Task: estimate the GGA-PBEsol result for SnSi2GeO8 in Pmmm (remark: doubtful: the cell and its end members may not have kept one structure).
Answer: formation energy referenced to the Pmmm phases of SnSi$_{3}$O$_{8}$ and SnGe$_{3}$O$_{8}$ 35.69 meV per atom

Q: What does HSE give for orthorhombic SnSiGe$_{2}$O$_{8}$ in Pmmm (remark: doubtful: it includes the strain energy of another functional's geometry)?
A: The formation energy referenced to the Pmmm phases of SnSi$_{3}$O$_{8}$ and SnGe$_{3}$O$_{8}$ is 37.16 meV per atom.